Simulation summary

## Ga₃O in P6₃22
PBEsol results
volume per atom: 15.3 Å3/atom

## AgCu in R-3m, -0.75% uniaxial strain along [0001]
PBEsol results
average DOS within approximately ±0.2 eV of the Fermi level: 0.286 states/eV per atom
average Fermi velocity: 12.13 10⁵ m/s
E(ε) − E(0): 0.504 meV atom⁻¹
uniaxial stress (+ tensile, − compressive): -1.357 GPa

## Ta₃Ru₄Zn in R-3m, on the lattice of V3Ru4Zn
PBEsol results
C33: 707.4 GPa
C44: 148.3 GPa
ν_VRH: 0.338
longitudinal wave speed c_L in a polycrystal: 6.458 km/s
shear sound speed (polycrystalline): 3.192 km/s
Debye temperature from elastic constants: 453.0 K

## Sr₂NiO₃F in P4/nmm
r2SCAN results
average DOS within approximately ±0.4 eV of the Fermi level: 0.225 states/eV per atom
spin polarization P close to the Fermi level: 52.93 %
Hill-averaged shear modulus G_H: 56.59 GPa
VRH Young's modulus: 145.5 GPa
C11: 197.6 GPa
C12: 76.95 GPa

## Ta₆PdSn in P3
PET-OMAD-S (machine-learned potential) results
bulk modulus: 189 GPa

## Sr2CdGeN in P21/m, -3% biaxial strain in the (001) plane
vdW-DF2 results
average DOS within approximately ±0.2 eV of the Fermi level: 0.425 states/eV per atom

## Mn₅Ga₂Ge in I-4m2
HSE06 results
remark: not the ground state
average DOS within approximately ±0.4 eV of the Fermi level: 0.403 states/eV per atom
maximum site-projected spin moment: 4.447 μ_B

## AgP2VS6 in P2/c
HSE06+D3(BJ) results
magnetic moment per atom: 0.20 Bohr magnetons per atom

## Ca₂Rh in I4/mmm
r2SCAN results
remark: doubtful
average Fermi velocity: 6.274 10⁵ m/s

## Ba₂SrTi₃O₉ in Amm2, -3% biaxial strain in the (010) plane
rigid-ion Morse (force field) results
remark: doubtful
E(ε) − E(0): 26.14 meV atom⁻¹
mean in-plane stress (negative in compression): -11.63 GPa

## Hg₂Zn₂S₃Te in P4mm
HSE06 results
remark: doubtful: it includes the strain energy of another functional's geometry
heat of formation: -0.25 eV atom⁻¹

## CuInGe₂O₆ in R3
MACE-MPA-0 (machine-learned potential) results
bulk modulus: 134 GPa

## Rh3Ni3Ru2Al8 in P4/mmm
PBEsol results
heat of formation: -0.84 eV atom⁻¹

## CuAlOSe in P4/nmm, at 1 GPa
r2SCAN+rVV10 results
unit cell dimension a: 3.503 angstrom
c lattice constant: 8.677 angstrom
crystal density: 5.785 g/cc
mean nearest-neighbour (NN) spacing: 2.203 angstrom
distance from aluminum to the closest atom in its first coordination shell: 1.926 angstrom
longest Al bond length in the first coordination shell: 1.926 angstrom

## TiWNiCu in Pm
LDA results
average DOS within approximately ±0.2 eV of the Fermi level: 0.699 states/eV per atom

## Sr4Li3AgTe4F4 in I-42m, -2% uniaxial strain along [110]
PBEsol results
average electron effective mass: 0.30 m₀

## Na₂LiSbSe₄ in I-4
WC results
remark: doubtful: it relaxed to a cell whose proportions differ from the given one's by over 8%
heat of formation: -0.70 eV atom⁻¹

## BaSrSi₄ in P6/mmm
HSE06 results
remark: doubtful: it includes the strain energy of another functional's geometry
heat of formation: -0.31 eV atom⁻¹

## SnMoSe₄ in Cm
r2SCAN+rVV10 results
volume per atom: 23.4 Å3/atom

## CdSnMg2Te4 in I-4
PBEsol results
extinction coefficient k at 193 nm: 2.090

## Zn₃N₂ in R-3c
MN15-L results
average DOS within approximately ±0.2 eV of the Fermi level: 0.038 states/eV per atom

## ScIn₃AlN₅ in Imm2, +3% biaxial strain in the (001) plane
r2SCAN results
volume per atom: 14.4 Å3/atom

## AgHF2 in P63/mmc, +2.4% biaxial strain in the (0001) plane, other dimensions held
r2SCAN results
E(ε) − E(0): 4.133 meV atom⁻¹
mean in-plane stress (negative in compression): 1.871 GPa

## Pb₃MgS₄ in P4/mmm
HLE16 results
average electron effective mass: 0.25 m₀